Computed values

With rev-vdW-DF2, we obtain for the reaction Rh(acac)(CO)2* → Rh(CO)2* + acac* on Rh(111) precovered with 1.3 acac per nm² (1.57 nm² cell, acac: acetylacetonate) a d_TS(Rh-O), breaking bond of 3.00 Å, a magnitude of the imaginary vibrational wavenumber at the saddle point, slab kept rigid of 46 1/cm, a net adsorbate charge at the transition state from Bader analysis of -0.75 e and a ZPE correction to E_a,fwd of -0.07 eV.
Calculations on the reaction Rh(CH3C(O)CHC(CH2)O)* → Rh* + CH3C(O)CHC(CH2)O* on Si-terminated MnP-type RhSi(011) (axes b < a < c) with rev-vdW-DF2 yield a d_TS(Rh-O), breaking bond of 3.07 Å, a magnitude of the imaginary vibrational wavenumber at the saddle point, slab kept rigid of 115 1/cm, a net adsorbate charge at the transition state from Bader analysis of -2.05 e and a ZPE correction to E_a,fwd of -0.02 eV.